Calculated properties

Tl2MnSiSe4 (I-42m)
functional: PET-OMat-S (machine-learned potential)
remark: not the ground state; without LO-TO splitting
maximum zone-center phonon frequency (no LO-TO splitting): 392 cm⁻¹

Cd4MgZn3O8 (P1)
functional: LDA
theoretical E_g: 0.22 eV

Ti5Ru2C3 (R-3m), neutral Ru antisite on the Ti site (site 3 of 3), simulation box of 40 atoms
functional: PBEsol
density of states within about 0.4 eV of the Fermi energy: 0.535 states/eV per atom

Zn2HfSiO6 (R3)
functional: MACE-MPA-0 (machine-learned potential)
bulk elastic modulus: 205 GPa

Ca3InNSb2 (Immm), neutral Sb antisite on the In site, simulation box of 35 atoms
functional: PBEsol
density of states within about 0.4 eV of the Fermi energy: 0.145 states/eV per atom

TaMoC2 (P-3m1), neutral Mo vacancy, 36-atom supercell, elemental reference states
functional: HSE06
remark: doubtful: it includes the strain energy of another functional's geometry
defect formation enthalpy ΔH_f: 5.28 eV

CdZn3S3Se (P3m1), Ga substituting for Cd (next to 4 S), 1 in 8
functional: r2SCAN+D3(BJ)-ATM
ΔE_sub: 1.18 eV

LaInZnTe3 (P21/m)
functional: mBJ
directionally averaged hole effective mass (harmonic mean): 0.600 m0

In2Ga2N3As (Cm), neutral As-on-Ga antisite (site 1 of 2), 32-atom cell
functional: PBEsol
density of states within about 0.4 eV of the Fermi energy: 0.148 states/eV per atom

Mg3Y2Au2 (Cmmm)
functional: PET-OMat-S (machine-learned potential)
θ_D^el: 176.4 K

SnSiO4 (Cmmm), S at the O position (3-fold site), 1 in every 16 substituted
functional: HSE06
ΔE_sub: 4.20 eV

spinel Lu2MnSe4, S at the Se position, dopant: S, 12.5%
functional: HSE06
theoretical widest band gap in the vicinity of the Fermi level: 1.777 eV
theoretical E_gap (HOMO-LUMO): 1.777 eV
net magnetic moment of the simulation cell (spin only): 10 Bohr magnetons
maximum site-projected spin moment: 4.566 Bohr magnetons

UCu2P2O10 (C2/m), N at the O position (site 4 of 4), 1 in every 20 substituted
functional: HSE06
remark: doubtful
theoretical widest band gap in the vicinity of the Fermi level: 2.714 eV

W3Mo2S7Se3 (Cm), two-dimensional crystal, 2L
functional: r2SCAN+D3(BJ)
remark: doubtful
EA: 3.81 eV

ScNiC2 (P4/nmm), (100) surface plane, 10.0 Å slab
functional: r2SCAN+rVV10
vacuum work function: 3.83 eV

Hf7CrZn4N4 (Cm)
functional: PBEsol+DMFT
largest lasting magnetic moment of any d shell in the paramagnetic regime: 1.712 Bohr magnetons
instantaneous d-shell moment (maximum over sites): 2.659 Bohr magnetons
ratio of the quasiparticle effective mass to the band mass: 1.926

Sr5Ga2Al3Sn (P-6m2), Zn at the Ga position, 1 in every 6 substituted
functional: r2SCAN
ΔE_sub: 0.64 eV

Hf2MoGa5 (I4/mmm), neutral Ga antisite on the Mo site, simulation box of 32 atoms
functional: PBEsol+DMFT
largest lasting magnetic moment of any d shell in the paramagnetic regime: 0.241 Bohr magnetons
instantaneous d-shell moment (maximum over sites): 1.736 Bohr magnetons

Mg3ZrIr4 (P4/mmm), neutral Mg vacancy (site 1 of 3), simulation box of 32 atoms
functional: r2SCAN+SOC
density of states within about 0.4 eV of the Fermi energy: 0.513 states/eV per atom

Fe5NiAl6 (Cmmm), (010) surface plane, 18.1 Å slab
functional: PBEsol+DMFT
largest lasting magnetic moment of any d shell in the paramagnetic regime: 1.621 Bohr magnetons
instantaneous d-shell moment (maximum over sites): 2.151 Bohr magnetons
ratio of the quasiparticle effective mass to the band mass: 2.291

Ge4SeTe3 (Pm), Sb at the Se position, 1 in every 4 substituted
functional: r2SCAN
ΔE_sub: 0.86 eV

Nb6Mo5Rh (Immm)
functional: PBEsol
density of states within about 0.4 eV of the Fermi energy: 0.588 states/eV per atom
G_Hill: 96.65 GPa
Young's modulus E in the Hill approximation: 254.8 GPa
Voigt-Reuss-Hill Poisson ratio ν_VRH: 0.318
longitudinal acoustic velocity (polycrystalline average): 6.096 km s⁻¹
aggregate shear-wave velocity V_S: 3.147 km s⁻¹

Sr2CdPAs (Cmc21), (110) surface plane, 12.6 Å slab
functional: PBEsol
EA: 2.23 eV

Ti5MoSe8 (P-1), near configuration
functional: HSEsol
remark: doubtful: it includes the strain energy of another functional's geometry
pair association energy (negative favors association): 0.042 eV

Nb5Al (Cmmm), (010) surface plane, 13.6 Å slab
functional: PBEsol
surface energy: 2.66 J/m²

TiCu3 (Pmmn)
functional: r2SCAN
density of states within about 0.2 eV of the Fermi energy: 0.618 states/eV per atom

K4Li2AlGaP4 (I222)
functional: r2SCAN
CBM effective mass: 0.68 m0

Cd3Zn3Se5Te (P3m1), Ga at the Zn position (site 2 of 3), 1 in every 12 substituted
functional: HSE06
theoretical E_gap (HOMO-LUMO): 0.000 eV

LaAg2Al3 (P6/mmm), Hf at the La position, 1 in every 9 substituted
functional: r2SCAN
density of states within about 0.4 eV of the Fermi energy: 0.288 states/eV per atom

RbSrCl3 (P4/mbm)
functional: PET-OMat-S+D3(BJ) (machine-learned potential)
single-crystal elastic constant C44: 7.66 GPa
Voigt-Reuss-Hill Poisson ratio ν_VRH: 0.313
longitudinal acoustic velocity (polycrystalline average): 3.564 km s⁻¹
aggregate shear-wave velocity V_S: 1.861 km s⁻¹
θ_D^el: 192.0 K

Ir2Rh (P-3m1), (0001) surface, 6.6 Å film
functional: HSE06
density of states within about 0.2 eV of the Fermi energy: 0.743 states/eV per atom

Hf3NbMn8 (P3m1)
functional: PBEsol
lattice parameter a: 4.813 Å
c: 7.974 Å